{"compound": "cubic MgRuNiGa", "space_group": "F-43m", "method": "r²SCAN+rVV10", "DOS near EF (about ±0.4 eV) [states/eV per atom]": 0.403}
{"compound": "Sr4Fe3IrSi4", "space_group": "P-4m2", "system": "neutral Fe vacancy (site 3 of 3), 24-atom cell", "method": "GGA-PBEsol", "DOS near EF (about ±0.4 eV) [states/eV per atom]": 0.821}
{"compound": "SrIrRh2Ga4", "space_group": "R-3m", "system": "neutral Ir-on-Ga antisite (13-fold site), 32-atom cell", "method": "GGA-PBEsol", "DOS near EF (about ±0.4 eV) [states/eV per atom]": 0.526}
{"compound": "rhombohedral Zr4Co7Ge3Si3", "space_group": "R3m", "system": "neutral V_Zr (13-fold site), cell size N_atoms = 34", "method": "HSE", "remark": "doubtful: the average over energy may be far from the value at the Fermi level itself, and can even change the other way", "DOS near EF (about ±0.4 eV) [states/eV per atom]": 0.285}
{"compound": "HfZrN2", "space_group": "P-6m2", "method": "GGA-PBEsol", "DOS near EF (about ±0.4 eV) [states/eV per atom]": 0.255}
{"compound": "cubic YGa3", "space_group": "Pm-3m", "system": "neutral Y_i, cell size N_atoms = 32", "method": "r²SCAN", "DOS near EF (about ±0.4 eV) [states/eV per atom]": 0.386}
{"compound": "monoclinic Sc4CuTe", "space_group": "P2_1/m", "system": "P_Te, 25% P-doped", "method": "LDA", "DOS near EF (about ±0.4 eV) [states/eV per atom]": 1.186}
{"compound": "tetragonal Ca2Ru2O7", "space_group": "I4_1/amd", "system": "Ta_Ru, 1 out of 8", "method": "r²SCAN", "DOS near EF (about ±0.4 eV) [states/eV per atom]": 0.595}
{"compound": "IrPt11Ag4", "space_group": "P4/mmm", "system": "middle pair", "method": "HSE", "DOS near EF (about ±0.4 eV) [states/eV per atom]": 0.601}
{"compound": "tetragonal V2CoGa", "space_group": "P4/mmm", "system": "Ru_Co, 1 out of 8", "method": "GGA-PBEsol", "DOS near EF (about ±0.4 eV) [states/eV per atom]": 1.055, "spin polarization around the Fermi energy [%]": 0.66, "net spin magnetisation per cell [Bohr magnetons]": 1.498, "highest spin magnetic moment among all atomic sites [Bohr magnetons]": 0.468}
{"compound": "monoclinic barium iridate", "space_group": "C2/c", "system": "Sc_Ba (10-fold site), 1 out of 6", "method": "r²SCAN", "DOS near EF (about ±0.4 eV) [states/eV per atom]": 0.553}
{"compound": "cubic Ca3MgN", "space_group": "Pm-3m", "system": "Bi_Mg, 1 out of 8", "method": "vdW-DF-cx", "DOS near EF (about ±0.4 eV) [states/eV per atom]": 0.664}
{"compound": "Ba8Sr6Ir", "space_group": "R-3", "system": "neutral Sr vacancy, 30-atom cell", "method": "r²SCAN", "DOS near EF (about ±0.4 eV) [states/eV per atom]": 1.248}
{"compound": "tetragonal HfZr4TiSi4", "space_group": "P4/m", "system": "neutral Ti_Zr, cell size N_atoms = 30", "method": "r²SCAN", "DOS near EF (about ±0.4 eV) [states/eV per atom]": 0.753}
{"compound": "Hf3NbCN2", "space_group": "Imm2", "system": "neutral C vacancy, 35-atom cell", "method": "GGA-PBEsol", "DOS near EF (about ±0.4 eV) [states/eV per atom]": 0.456}
{"compound": "trigonal Ir2Al3", "space_group": "P-3m1", "system": "neutral Kr_i, cell size N_atoms = 45", "method": "r²SCAN", "DOS near EF (about ±0.4 eV) [states/eV per atom]": 0.356}
{"compound": "tetragonal TiV5Pd2", "space_group": "P-4m2", "system": "Sc_Ti, 1 out of 4", "method": "r²SCAN+SOC", "DOS near EF (about ±0.4 eV) [states/eV per atom]": 1.102}
{"compound": "trigonal Sr3HfV2O9", "space_group": "P-3m1", "system": "Cr_V, 1 out of 4", "method": "r²SCAN", "DOS near EF (about ±0.4 eV) [states/eV per atom]": 0.242, "spin polarization around the Fermi energy [%]": 57.44, "net spin magnetisation per cell [Bohr magnetons]": 4.99, "highest spin magnetic moment among all atomic sites [Bohr magnetons]": 2.342}
{"compound": "tetragonal pentatitanium trisilicide", "space_group": "I4/mcm", "system": "Ge_Si (10-fold site), 1 out of 12", "method": "vdW-DF3-opt1", "DOS near EF (about ±0.4 eV) [states/eV per atom]": 1.069}
{"compound": "V5RuGa2", "space_group": "P-4m2", "system": "neutral O interstitial, 32-atom cell", "method": "GGA-PBEsol", "DOS near EF (about ±0.4 eV) [states/eV per atom]": 0.875}
{"compound": "monoclinic MgTi5N6", "space_group": "C2/m", "system": "Sn_Ti (site 1 of 3), 1 out of 15", "method": "HSE", "DOS near EF (about ±0.4 eV) [states/eV per atom]": 0.190}
{"compound": "PdCuSn4", "space_group": "Fmmm", "method": "optPBE-vdW", "DOS near EF (about ±0.4 eV) [states/eV per atom]": 0.417}
{"compound": "Sr2PdNiAs4", "space_group": "Pm", "system": "Pt substituting for Pd, 1 in 4", "method": "r²SCAN+SOC", "DOS near EF (about ±0.4 eV) [states/eV per atom]": 0.383}
{"compound": "cubic TiNi4Au", "space_group": "F-43m", "system": "neutral V_Au, cell size N_atoms = 24", "method": "r²SCAN+rVV10", "DOS near EF (about ±0.4 eV) [states/eV per atom]": 0.786}
{"compound": "Ag4Cu5", "space_group": "P3m1", "system": "Mg substituting for Ag (site 2 of 4), 25% Mg", "method": "LDA", "DOS near EF (about ±0.4 eV) [states/eV per atom]": 0.287}
{"compound": "tetragonal TaVAl6", "space_group": "P4/mmm", "system": "Ge_Al (next to 8 Al and 4 V), 16.7% Ge-doped", "method": "LDA", "DOS near EF (about ±0.4 eV) [states/eV per atom]": 0.474}
{"compound": "triclinic Mn15VB16", "space_group": "P1", "method": "GGA-PBEsol", "DOS near EF (about ±0.4 eV) [states/eV per atom]": 0.742, "spin polarization around the Fermi energy [%]": 25.97, "highest spin magnetic moment among all atomic sites [Bohr magnetons]": 1.558}
{"compound": "orthorhombic Sc2Pd2Ga", "space_group": "Immm", "system": "neutral Ga_i, cell size N_atoms = 30", "method": "HSE", "DOS near EF (about ±0.4 eV) [states/eV per atom]": 0.456}
{"compound": "cubic Laves phase TaCr2", "system": "Cu_Ta, 1 out of 8", "method": "MS1", "DOS near EF (about ±0.4 eV) [states/eV per atom]": 0.762}
{"compound": "monoclinic hafnium disilicide", "space_group": "C2/c", "system": "Zn_Si (next to 6 Hf and 2 Si), 1 out of 20", "method": "GGA-PBEsol", "DOS near EF (about ±0.4 eV) [states/eV per atom]": 0.217}
{"compound": "Ca5Mg", "space_group": "P4/mmm", "system": "neutral Mg vacancy, 24-atom cell", "method": "HSE", "DOS near EF (about ±0.4 eV) [states/eV per atom]": 0.852}
{"compound": "rhombohedral TiIr2RhAl4", "space_group": "R-3m", "system": "In_Al (8-fold site), 1 out of 16", "method": "r²SCAN", "remark": "not the ground state", "DOS near EF (about ±0.4 eV) [states/eV per atom]": 0.432, "spin polarization around the Fermi energy [%]": 56.63, "net spin magnetisation per cell [Bohr magnetons]": 7.383, "highest spin magnetic moment among all atomic sites [Bohr magnetons]": 1.239}